First-principles data

1. amorphous In-Ga-Zn oxide (In:Ga:Zn = 1:3:6), O atom (bonded to 2 In and 2 Zn; 3.77 Å from the defect) at an O vacancy with one H 4.0 Å away (charge -1; as H on metal; the missing O was bonded to 2 Ga and 2 Zn; the metals nearest to the vacant site are Ga at 1.3 Å, Zn at 1.8 Å, Zn at 2.0 Å, Zn at 3.1 Å and Ga at 3.6 Å): LAK on r2SCAN geometries (remark: such values missed their lab check; a learned potential made the glass; metals trap two of the electrons, and in HSE06 such forms are almost never as stable as charge +1; includes a lasting rearrangement of the glass) quadrupole coupling C_Q of ¹⁷O 2.97 MHz
2. In₂O₃ in the amorphous phase, O atom (bonded to 4 In; 3.54 Å from the defect) at an O vacancy (charge 0; the missing O was bonded to 3 In; nearest metals In at 1.8 Å, In at 2.0 Å, In at 2.6 Å, In at 3.5 Å and In at 3.8 Å): DFT (r2SCAN) (remark: such values missed their lab check; a learned potential made the glass; the structure isn't a minimum in HSE06) quadrupole coupling C_Q of ¹⁷O 2.59 MHz, field-gradient asymmetry η 0.74
3. indium zinc oxide (amorphous, 2 In per 1 Zn), O atom (bonded to 2 In and 1 Zn; 2.90 Å from the defect) at interstitial H (charge -1; as H on metal; nearest metals In at 1.7 Å, Zn at 1.8 Å, In at 2.1 Å, In at 3.3 Å and In at 3.4 Å): LAK on r2SCAN geometries (remark: such values missed their lab check; a learned potential made the glass; usually not the lowest form at this charge) quadrupole coupling C_Q of ¹⁷O 4.46 MHz
4. amorphous InGaZnO4 of low density (5.53 g/cm³), O atom (bonded to 2 In, 1 Ga and 1 Zn; 2.85 Å from the defect) at interstitial H (charge -1; as H on metal; nearest metals Ga at 1.5 Å, Ga at 2.7 Å, Ga at 2.8 Å, Ga at 3.2 Å and Zn at 3.3 Å): LAK on r2SCAN geometries (remark: such values missed their lab check; a learned potential made the glass; usually not the lowest form at this charge; includes a lasting rearrangement of the glass) quadrupole coupling C_Q of ¹⁷O -1.94 MHz
5. indium zinc oxide (amorphous, 1 In per 1 Zn), O atom (bonded to 2 In and 2 Zn; 3.89 Å from the defect) at interstitial H (charge -1; as a hydroxyl; nearest metals In at 2.5 Å, In at 2.7 Å, In at 2.8 Å, In at 2.8 Å and In at 3.1 Å): DFT (r2SCAN) (remark: such values missed their lab check; a learned potential made the glass; it may ionize in a larger cell; metals trap two of the electrons, and in HSE06 such forms are almost never as stable as charge +1) quadrupole coupling C_Q of ¹⁷O -1.96 MHz, field-gradient asymmetry η 0.57
6. amorphous multicomponent oxide with In, Ga and Zn cations in a mole ratio of 2:3:1, O atom (bonded to 2 In and 1 Ga; 3.68 Å from the defect) at interstitial H (charge -1; as a hydroxyl; nearest metals In at 2.6 Å, Ga at 2.6 Å, In at 2.7 Å, Ga at 2.8 Å and In at 2.8 Å): HSE06 on r2SCAN geometries (remark: such values missed their lab check; a learned potential made the glass; metals trap two of the electrons, and in HSE06 such forms are almost never as stable as charge +1; includes a lasting rearrangement of the glass) quadrupole coupling C_Q of ¹⁷O 5.73 MHz
7. gallium zinc oxide (amorphous, 2 Ga per 1 Zn), O atom (bonded to 2 Ga at 1.83 to 1.86 Å), melt-quench model no. 6, without defects: HSE06 on r2SCAN geometries (remark: such values missed their lab check; a learned potential made the glass) quadrupole coupling C_Q of ¹⁷O -3.95 MHz
8. indium zinc oxide (amorphous, 1 In per 2 Zn), O atom (bonded to 2 In and 2 Zn; 2.44 Å from the defect) at an O vacancy holding one H (charge +1; as H on metal; the missing O was bonded to 2 In and 2 Zn; nearest metals Zn at 1.9 Å, In at 2.0 Å, Zn at 2.3 Å, In at 2.4 Å and Zn at 3.3 Å): HSE06 on r2SCAN geometries (remark: such values missed their lab check; a learned potential made the glass) quadrupole coupling C_Q of ¹⁷O -1.67 MHz